DFT results

SiH2I(a) → SiH2(a) + I(a) on the Si-terminated (111) face of CoSi2 by harmonic transition-state theory on rev-vdW-DF2 (remark: this method missed its lab check on barriers) => log10(k_1/s⁻¹), forward step, T = 200 °C 12.0, log10(k_1/s⁻¹), forward step, T = 300 °C 12.1, log10(k_1/s⁻¹), forward step, T = 400 °C 12.1, lg(k_rev/s⁻¹) at 300 °C, site-normalised, unit coverages 8.5
ligand dissociation Co(CH3NC(CH3)NCH2)* → Co* + CH3NC(CH3)NCH2* on the mixed Al/Co-terminated (110) face of CoAl by r2SCAN+rVV10//rev-vdW-DF2 (remark: this method puts whole depositions too far uphill; the energy of spin polarization is rev-vdW-DF2's; the program warned about an electronic state; the slab's lower magnetic state isn't used) => reaction energy relative to isolated adsorbed species, without coadsorbate interactions 0.30 eV
oxygen vacancy (V_O) close to the interface between amorphous Al2O3 and amorphous InGaZn4O7, 3.0 Å into the amorphous Al2O3 from interface 2, at a site bonded to 3 Al by HSE06 hybrid DFT (remark: one site in one model; one charge is only metastable; includes a wider rearrangement of the stack; not converged with the cell's size; a lower structure may be missing; this method missed its lab check) => ε(+2/+1) − E_VBM, a-InGaZn4O7 3.91 eV, depth of the (+2/+1) defect level below the conduction band edge of amorphous InGaZn4O7 -1.43 eV, ε(+2/+1) − E_VBM, a-Al2O3 3.84 eV, depth of the (+2/+1) defect level below the conduction band edge of amorphous Al2O3 1.60 eV, ε(+2/0) − E_VBM, a-InGaZn4O7 3.22 eV, depth of the (+2/0) defect level below the conduction band edge of amorphous InGaZn4O7 -0.75 eV
the gas-phase reaction Ge(OMe)2 → GeH(OMe) + HCHO by transition-state theory on r2SCAN-D4//PBE0-D3(BJ) (remark: not checked against measurements; the saddle lies below the separated products) => lg(k∞/s⁻¹) at T = 200 °C -5.5, lg(k∞/s⁻¹) at T = 300 °C -2.2, lg(k∞/s⁻¹) at T = 400 °C 0.2